DFT results

formula & space group & theory & density of electronic states g(E) within roughly 0.2 eV on either side of the Fermi level [states/eV per atom] & Voigt–Reuss–Hill shear modulus [GPa] & Young's modulus E in the Hill approximation [GPa] & elastic stiffness constant C11 [GPa] & elastic stiffness constant C12 [GPa] & elastic stiffness constant C13 [GPa] \\
\hline
Hf4IrAu & P4/mmm & GGA-PBEsol & 0.504 & 60.08 & 160.1 & 217.7 & 134.6 & 134.2 \\